DFT results

| Crystal | Symmetry | Case | Functional | Remark | Surface formation energy [J/m²] |
|---|---|---|---|---|---|
| La3Te2S | P-3m1 | (11-20) surface, 8.6 Å film | DFT (LDA) | doubtful: it includes the strain energy of another functional's geometry | 0.92 |